Computed values

At the PBEsol level, the band of the O-H stretch of OH bonded to Si (one mode per cell) at the reacting site after the step O-MoOCl3* + H2S → O-MoOCl2(SH)* + HCl (earlier: MoOCl4 binds at O-H and loses Cl as HCl) on SiO₂(101) (α-cristobalite, 4.9 single silanols/nm²) (1.6 nm² supercell) (remark: such values missed their lab check in r2SCAN+rVV10; the product may have lower forms) shows an ω_harm of 3712 cm^-1.